SevenNet-l3i5 (machine-learned potential) gives Pt<sub>3</sub>Ti<sub>2</sub> in #12 a bulk modulus B<sub>0</sub> of 194 GPa.
PET-OMAD-S (machine-learned potential) gives PbSnSi<sub>6</sub> in #111 a bulk modulus B<sub>0</sub> of 69 GPa.
PBEsol gives Sn<sub>2</sub>GaMgBa in #119 a bulk modulus B<sub>0</sub> of 41 GPa.
rVV10 predicts that ordered Bi<sub>2</sub>Te<sub>1.5</sub>S<sub>1.5</sub> in #31 has a bulk modulus B<sub>0</sub> of 23 GPa.
HSE06 gives ScAg5 in F-43m a bulk modulus B<sub>0</sub> of 87 GPa.
SevenNet-0+D3(BJ) (machine-learned potential) gives Au<sub>2</sub>Ag<sub>2</sub>Br<sub>3</sub>Cl<sub>5</sub> in #1 a bulk modulus B<sub>0</sub> of 12 GPa.
MACE-MPA-0 (machine-learned potential) predicts that NiPtAu8 in P4/m has a bulk modulus B<sub>0</sub> of 149 GPa.
HISS gives Ti<sub>2</sub>NiTa in #123 a bulk modulus B<sub>0</sub> of 178 GPa.